DFT results

Ti2HfCN2 in Imm2, #44, (010) slab, 8.7 Å thick film by r2SCAN meta-GGA -> work function 2.91 eV
GaAs, (110) film, about 8 Å thick by HSE06@PBE -> ionization potential 5.35 eV
Sr2HfSnO6 in I4/m, #87 by rSCAN -> mean electron mass 0.39 electron masses
ZnHgSTe in P3m1, #156 by LAK (remark: doubtful: it includes the strain energy of another functional's geometry) -> energy of mixing from Zn2STe and Hg2STe in the P3m1 structure -4.954 meV/atom
Ba3Sr2Al9 in R3m by PBE+D3 -> density of states within about 0.4 eV of the Fermi level 0.468 states/eV per atom
LiBeIrCu in F-43m, #216, (110) slab, 9.8 Å thick film by DFT (PBEsol) -> density of states within about 0.2 eV of the Fermi level 0.333 states/eV per atom
ZnGeN2 in P21/c, #14, (010) slab, 12.7 Å thick film by DFT (PBEsol) -> electron affinity 4.34 eV
SiO2 in I-4, (110) surface, 18.5 Å film by DFT (PBE) -> electron affinity 3.82 eV [lab value: SiO2 (phase not stated): electron affinity = 0.9 eV]